Computed values

[r²SCAN+rVV10] ordered CaTe0.75S0.25 (#123): bulk elastic modulus = 45 GPa
[r2SCAN] ordered BeSn0.5Ge0.5Sb2 (#82): bulk elastic modulus = 55 GPa
[r2SCAN] M-YTaO4: bulk elastic modulus = 163 GPa
[r²SCAN+rVV10] SrMg2P2 (P-3m1): bulk elastic modulus = 60 GPa
[r²SCAN+rVV10] ordered Mg0.25Hg0.5Zn0.25Se (#82): bulk elastic modulus = 56 GPa
[r2SCAN] Ge5 Rh3 Sc2 (#15): bulk elastic modulus = 138 GPa
[r2SCAN] C2 S1 Sc4 (#63): bulk elastic modulus = 120 GPa
[r2SCAN] Lu2 O5 Zr1 (#63): bulk elastic modulus = 159 GPa
[r2SCAN] Y3Ru2Ga9 (Immm): bulk elastic modulus = 111 GPa
[r²SCAN+rVV10] Sn1 Te5 (#10): bulk elastic modulus = 39 GPa
[r2SCAN] Cu2 La1 Sb2 (#129): bulk elastic modulus = 81 GPa
[r²SCAN+U] Ba2 F10 Fe3 (#14): bulk elastic modulus = 67 GPa
[r2SCAN] Ti2CSb (P63/mmc): bulk elastic modulus = 146 GPa
[r²SCAN+rVV10] Cd1 P2 Sr2 (#36): bulk elastic modulus = 50 GPa
[r²SCAN+rVV10] Ga5Sb3S3 (Pmm2): bulk elastic modulus = 41 GPa
[r2SCAN] Na3LiTeO5 (P-1): bulk elastic modulus = 65 GPa
[r2SCAN] Co1 Fe1 Si2 (#4): bulk elastic modulus = 234 GPa
[r²SCAN+rVV10] Cu2 Mg1 S4 Sn1 (#82): bulk elastic modulus = 74 GPa
[r2SCAN] Sc3PdCu8 (P3m1): bulk elastic modulus = 128 GPa
[r²SCAN+rVV10] Hg1 Te3 Zn2 (#9): bulk elastic modulus = 49 GPa
[r²SCAN+U] Hg2 O4 W1 (#15): bulk elastic modulus = 65 GPa
[r2SCAN] Hf3BeN (Cmcm): bulk elastic modulus = 159 GPa
[r2SCAN] O6 Sb1 Sc1 Sr2 (#14): bulk elastic modulus = 159 GPa
[r2SCAN] Ca1 Si1 Sr1 (#62): bulk elastic modulus = 37 GPa
[r2SCAN] NdAlTeO6 (P-31c): bulk elastic modulus = 158 GPa
[r2SCAN] Au1 Pd8 Te2 (#12): bulk elastic modulus = 118 GPa
[r²SCAN+D4] NbTe5 (Cmcm): bulk elastic modulus = 21 GPa
[r2SCAN] Hf4ON (P21/c): bulk elastic modulus = 187 GPa
[r²SCAN+rVV10] La1 O1 Se1 (#64): bulk elastic modulus = 91 GPa
[r2SCAN] K2Mg5In3 (I4/mmm): bulk elastic modulus = 22 GPa
[r2SCAN] As4 Si3 (#215): bulk elastic modulus = 66 GPa
[r2SCAN] PdSi64 (P-43m): bulk elastic modulus = 97 GPa